L21 NbCo₂Al, neutral vacancy on the Al sublattice, 32-site supercell; PBEsol; electronic DOS in a window of about ±0.4 eV centered on the Fermi energy 0.566 states/eV per atom; spin polarisation near the Fermi level 34.26 %; net spin magnetisation per cell 12.97 Bohr magnetons; maximum site-projected spin moment 0.939 Bohr magnetons
V₂MoIr (space group Fm3̄m), W dopant on a vanadium site, 1 of 16 replaced; r2SCAN; electronic DOS in a window of about ±0.4 eV centered on the Fermi energy 1.088 states/eV per atom